formula; space group; system; method; remark; result
Sb2O3; Pccn, no. 56; (0 0 1) slab, thickness t = 8.1 Å; r2SCAN; -; ionization energy 5.73 eV
CuAuLa2; Pmn2_1, no. 31; -; PBEsol; -; electronic DOS in a window of about ±0.2 eV centered on the Fermi energy 0.745 states/eV per atom
HgCd2O3; R-3m, no. 166; bismuth on the cadmium site, 1/8 substitution; PBEsol+D3(BJ); doubtful: it includes the strain energy of another functional's geometry; energy of substitution -0.09 eV
Ni5Rh4; -; (100)-cut slab, ~8 Å thick ({110} of the parent cubic lattice), outermost Ni replaced by Co; PBEsol; -; net spin moment 0.76 μB/atom
Ba4Sr2O5N; C2/c; far pair; HSE06; doubtful: it includes the strain energy of another functional's geometry; energy change ΔE on forming the pair from isolated defects -0.058 eV
β-CuPd; -; -; LDA; -; electronic DOS in a window of about ±0.4 eV centered on the Fermi energy 1.090 states/eV per atom
ordered GaSe0.5S0.5; -; freestanding sheet; r2SCAN+D3(BJ)-ATM; -; electron affinity χ 3.55 eV
In4AgAu; P4/mmm, no. 123; (1 0 1) slab, thickness t = 3.8 Å; HSE06; -; computed band-gap energy 0.00 eV
TiSi; Cmcm, no. 63; neutral vacant silicon site, 24-atom host supercell; r2SCAN; -; electronic DOS in a window of about ±0.4 eV centered on the Fermi energy 0.570 states/eV per atom
Bi2OS2; P4/nmm, no. 129; -; r2SCAN+D3(BJ); -; V/N 21.7 Å^3/atom
Zn2MgSrF8; Cmmm, no. 65; -; HLE17; -; computed smallest direct gap 6.846 eV
AuPtCa2; P2_1/m, no. 11; -; PBEsol; -; "electronic DOS in a window of about ±0.2 eV centered on the Fermi energy 0.338 states/eV per atom; Hill shear modulus 25.61 GPa; polycrystalline Young's modulus (Hill) 67.45 GPa; Poisson's ratio νH in the Hill approximation 0.317; longitudinal acoustic velocity (polycrystalline average) 3.364 km/s; polycrystalline transverse sound velocity 1.742 km/s"
Zr3Fe2Si4; -; (010)-cut slab, film thickness ~8 Å, plane indexed on the ordered lattice, Mn replacing the outermost Fe atoms; HSE06; doubtful; electron work function 4.23 eV
Al4BaSe7; Pc, no. 7; neutral vacant aluminum site (site 1 of 4), 24-atom host supercell; DD-r2SCANH; -; "computed E_gap (HOMO-LUMO) 1.522 eV; M_tot per cell 1 Bohr magnetons; largest single-site spin moment (m_max) 0.449 Bohr magnetons"
Hf6C5; R-3m, no. 166; neutral vacant carbon site (3-fold site), 33-atom host supercell; r2SCAN; -; "mean radial displacement of the defect's first coordination shell (positive outward) -0.112 Å; greatest distance moved by any host atom 0.134 Å"
Mg4Au3As; R-3m; (10-10) surface, 6.7 Å film; MS-B86bl; doubtful: it includes the strain energy of another functional's geometry; surface energy 0.82 J/m^2
Al2Mo5Ti; P-4m2, no. 115; -; r2SCAN; -; electronic DOS in a window of about ±0.4 eV centered on the Fermi energy 0.590 states/eV per atom
HgHI; P1, no. 1; -; HSEsol; -; CBM effective mass 0.37 mₑ
Ruddlesden-Popper Ni2K3F7; -; -; r2SCAN-L; not the ground state; "computed widest band gap in the vicinity of the Fermi level 1.712 eV; computed E_gap (HOMO-LUMO) 1.712 eV"
Sn4S5SeTe2; Pm, no. 6; chlorine on the sulfur site (site 5 of 5), 1/10 substitution; r2SCAN+D3(BJ); -; "a 6.605 Å; lattice parameter b 3.821 Å; length of lattice vector c 12.37 Å; average distance from the impurity site to the 3 nearest atoms 2.813 Å; volume change per atom 1.401 %"
tetragonal HfSrO3; I4/mcm, no. 140; indium on the hafnium site, 1/6 substitution; r2SCAN; -; "M_tot per cell 1 Bohr magnetons; largest single-site spin moment (m_max) 0.198 Bohr magnetons"
ordered LaTe0.75S0.25; R-3m, no. 166; (11-20) slab, thickness t = 4.4 Å; HSE06; -; electron work function 2.74 eV
Pd3Mg4; R-3, no. 148; copper on the palladium site, 1/12 substitution; r2SCAN+rVV10+SOC; doubtful; electronic DOS in a window of about ±0.4 eV centered on the Fermi energy 0.358 states/eV per atom
CuC3NH4I; P-1; sheet, 1 layer; rVV10; -; energy of cleavage 0.27 J/m^2